Simulation summary

DFT (PBEsol) predicts that zinc-blende ZnSe in F-43m (-0.75% biaxial strain in the (110) plane) has a strain-induced change in total energy of 1.091 meV/atom and an average in-plane normal stress (+ tensile, − compressive) of -0.916 GPa.
MACE-MPA-0 (machine-learned potential) predicts that rhombohedral Sn2CuAgNi4 in R-3m (biaxially strained by +0.75% in the (10-10) plane) has a strain-induced change in total energy of 0.622 meV/atom and an average in-plane normal stress (+ tensile, − compressive) of 0.965 GPa.
DFT (PBEsol) gives Ga3Al5N3As5 in Cm (+1.5% biaxial strain in the (100) plane) a strain-induced change in total energy of 3.544 meV/atom and an average in-plane normal stress (+ tensile, − compressive) of 2.063 GPa.
Tersoff (force field) gives 10H-carborundum in P3m1 (under uniaxial strain of +3.6% in the [1-100] direction, other dimensions fixed) a strain-induced change in total energy of 19.47 meV/atom and a stress along the uniaxial loading direction (positive for tension) of 16.37 GPa.
MACE-MPA-0+D3(BJ) (machine-learned potential) predicts that orthorhombic GeSi3O8 in Immm (shear strain of +1.5% between the [010] and [001] directions) has a strain-induced change in total energy of 0.569 meV/atom and a shearing stress of 1.460 GPa.
rigid-ion Morse (force field) gives rock salt magnesium monoxide (under uniaxial strain of -2.4% in the [111] direction) a strain-induced change in total energy of 4.442 meV/atom and a stress along the uniaxial loading direction (positive for tension) of -6.117 GPa.
PET-OMAD-S (machine-learned potential) gives Hf4TaC5 in R-3m (+2% biaxial strain in the (10-10) plane) a strain-induced change in total energy of 14.18 meV/atom and an average in-plane normal stress (+ tensile, − compressive) of 9.471 GPa.
DFT (PBEsol) gives SnGeSb4Se8 in Cm (-3% biaxial strain in the (010) plane) a strain-induced change in total energy of 16.23 meV/atom and an average in-plane normal stress (+ tensile, − compressive) of -3.392 GPa.
DFT (PBEsol) predicts that monoclinic Al2In3ScN6 in Cm (shear strain of +2.4% between the [100] and [010] directions) has a strain-induced change in total energy of 1.409 meV/atom and a shearing stress of 1.398 GPa.
MACE-MPA-0 (machine-learned potential) predicts that monoclinic InAl2GaO6 in Cm (biaxially strained by +1% in the (001) plane) has a strain-induced change in total energy of 1.551 meV/atom and an average in-plane normal stress (+ tensile, − compressive) of 2.290 GPa.
r2SCAN meta-GGA predicts that tetragonal CoMn in P4/mmm (biaxially strained by -3% in the (110) plane) (remark: doubtful: it includes the strain energy of another functional's geometry) has a strain-induced change in total energy of 93.36 meV/atom.
r2SCAN meta-GGA predicts that cubic aluminium nitride (AlN) in F-43m (under uniaxial strain of +1.5% in the [111] direction) has a strain-induced change in total energy of 3.232 meV/atom and a stress along the uniaxial loading direction (positive for tension) of 6.748 GPa.
r2SCAN meta-GGA predicts that InGaSe2 in I222 (+1.2% biaxial strain in the (001) plane) has a strain-induced change in total energy of 1.379 meV/atom and an average in-plane normal stress (+ tensile, − compressive) of 0.754 GPa.
rigid-ion Morse (force field) gives Sr2CaTi3O9 in Cmmm (-2% uniaxial strain along [010]) a strain-induced change in total energy of 4.019 meV/atom and a stress along the uniaxial loading direction (positive for tension) of -5.486 GPa.
PET-OMAD-S (machine-learned potential) gives orthorhombic TiZrHfN3 in Imm2 (-3% biaxial strain in (001), no Poisson relaxation) a strain-induced change in total energy of 39.89 meV/atom and an average in-plane normal stress (+ tensile, − compressive) of -21.15 GPa.
DFT (PBE) gives PbSb2O6-type strontium metaantimonate (biaxially strained by -2.4% in the (0001) plane) a strain-induced change in total energy of 15.37 meV/atom and an average in-plane normal stress (+ tensile, − compressive) of -6.747 GPa.